DFT results

crystal & symmetry & system & method & result \\
\hline
ZrCrGe & P31m & - & SOGGA & density of states within about 0.4 eV of the Fermi energy 0.658 states/eV per atom; spin polarization near E$_F$ 2.42 %; maximum spin magnetic moment on a single atom 1.995 Bohr magnetons \\
BaAu$_3$Si & No. 12 & neutral silicon-on-gold antisite defect (Si$_{\mathrm{Au}}$) (8-fold site), 30-atom cell, from the pure elements & MACE-MPA-0 (machine-learned potential) & E$_{form}$ 1.21 eV \\